Simulation summary

crystal  symmetry  functional  ΔE_mix vs. P-4m2 HfNbO4 and P-4m2 ZrNbO4 [meV/atom]
ordered Hf0.5Zr0.5NbO4  I-42m  DFT (PBEsol)  0.014